Calculated properties

DFT (PBEsol) predicts that chromium phosphide in #15 has a theoretical E<sub>g</sub> of 0.00 eV.
HISS predicts that Mg<sub>3</sub>CrN<sub>4</sub> in #31 has a theoretical widest gap in the density of states around E<sub>F</sub> of 3.514 eV and a theoretical energy separation between the highest filled and lowest empty states of 3.514 eV.